First-principles data

formula	space group	lab value	method	remark	formation energy per atom [eV/atom]
tetragonal YCr2GeSi	I4mm, No. 107	-	HSE	not the ground state; doubtful	-0.43
cubic TiPdNiAl	F-43m, No. 216	-	HSE	doubtful: it includes the strain energy of another functional's geometry	-0.73
trigonal Sc3Ru2Rh	P-3m1, No. 164	-	GGA-PBEsol	-	-0.68
FeRu2Al	R-3m	-	GGA-PBEsol	-	-0.27
rhombohedral Sb2S2Se	R-3m, No. 166	-	PET-MAD-S 1.6+D3(BJ) (machine-learned potential)	-	-0.29
AgTlGeCl6	P312	-	BLYP	-	-0.84
monoclinic HfZrSi4C6	Cm, No. 8	-	GGA-PBEsol	-	-0.07
AlBNAs	Amm2	-	r2SCAN+rVV10	-	-0.65
orthorhombic BaSrMg4Au2Ag2	Amm2, No. 38	-	MACE-MPA-0 (machine-learned potential)	-	-0.44
trigonal V2O	P-3m1, No. 164	V2O (phase not stated): formation enthalpy -456 kJ/mol, or -1.58 eV/atom	MS-B86bl	-	-1.14
monoclinic EuCu2Sn2	C2/m, No. 12	-	GGA-PBEsol	-	-0.42
cubic In2AuAg	Fm-3m, No. 225	-	r2SCAN+SOC	-	-0.03
cubic HfZr3O	Pm-3m, No. 221	-	MACE-MPA-0 (machine-learned potential)	-	-1.13
cubic BaCaZnCd	F-43m, No. 216	-	r2SCAN+rVV10	-	-0.22
triclinic ZnIn3PTe4	P1, No. 1	-	r2SCAN+rVV10+SOC	doubtful: it includes the strain energy of another functional's geometry	-0.44
PtGeS2Se	C2/m	-	optB88-vdW	-	-0.40
Cd3ZnSTe3	P3m1	-	r²SCAN	-	-0.59
rhombohedral In2Ga2N3Sb	R3m, No. 160	-	GGA-PBEsol	-	0.08
monoclinic Pd3PtSn4	Pm, No. 6	-	DFT-LDA	doubtful: it includes the strain energy of another functional's geometry	-0.53
triclinic K6B2AsP3	P1, No. 1	-	PBEsol+D3(BJ)	doubtful: it includes the strain energy of another functional's geometry	-0.35
tetragonal SrNb2Pt2	I4/mmm, No. 139	-	r²SCAN	-	-0.39
rhombohedral Pb3CdSSe3	R3m, No. 160	-	MS1	doubtful: it includes the strain energy of another functional's geometry	-0.48
rhombohedral Sc2SeP	R-3m, No. 166	-	SOGGA	-	-1.68
rhombohedral RbLaIn2Cl6	R3, No. 146	-	SevenNet-l3i5 (machine-learned potential)	-	-1.73